Calculated properties

Crystal	Symmetry	Method	Result
zinc-blende indium(III) antimonide	-	the study of doping limits (r²SCAN+rVV10, against HSE06's band edges)	E_pin(p-type) − E_VBM -0.76 eV; n-type Fermi-level pinning position below the conduction band edge -0.76 eV
Ag2HgGeTeS3	Cm	the study of doping limits (r²SCAN, against HSE06's band edges)	E_pin(p-type) − E_VBM 0.04 eV
TiSnO4	#113	the study of doping limits (r²SCAN, against HSE06's band edges)	E_pin(p-type) − E_VBM 1.34 eV; n-type Fermi-level pinning position below the conduction band edge -0.12 eV; minimum of the electron and hole doping limits -0.12 eV
MgSc2Te4	#12	the study of doping limits (r²SCAN, against HSE06's band edges)	E_pin(p-type) − E_VBM 0.18 eV; n-type Fermi-level pinning position below the conduction band edge 0.13 eV
Cu2ZnSnTe2Se2	P1	the study of doping limits (r²SCAN, against HSE06's band edges)	E_pin(p-type) − E_VBM -0.04 eV; n-type Fermi-level pinning position below the conduction band edge 0.40 eV
SbSiTe3	#148	the study of doping limits (r²SCAN+rVV10, against HSE06's band edges)	E_pin(p-type) − E_VBM -0.53 eV
AgP15	#2	the study of doping limits (r²SCAN+rVV10, against HSE06's band edges)	E_pin(p-type) − E_VBM 0.31 eV; n-type Fermi-level pinning position below the conduction band edge 0.36 eV
Mg2Ge3O8	#212	the study of doping limits (r²SCAN, against HSE06's band edges)	E_pin(p-type) − E_VBM 2.45 eV; n-type Fermi-level pinning position below the conduction band edge 0.53 eV
CaGa2Te4	#97	the study of doping limits (r²SCAN+rVV10, against HSE06's band edges)	E_pin(p-type) − E_VBM 0.21 eV; n-type Fermi-level pinning position below the conduction band edge -0.25 eV
NaYS4	#125	the study of doping limits (r²SCAN+rVV10, against HSE06's band edges)	E_pin(p-type) − E_VBM -0.77 eV; n-type Fermi-level pinning position below the conduction band edge 1.18 eV; minimum of the electron and hole doping limits -0.77 eV
Ga2AlAsTe3	P2221	the study of doping limits (r²SCAN, against HSE06's band edges)	E_pin(p-type) − E_VBM -0.19 eV; n-type Fermi-level pinning position below the conduction band edge 0.35 eV
CuSbSe	#62	the study of doping limits (r²SCAN+rVV10, against HSE06's band edges)	E_pin(p-type) − E_VBM -0.86 eV; n-type Fermi-level pinning position below the conduction band edge 0.08 eV; minimum of the electron and hole doping limits -0.86 eV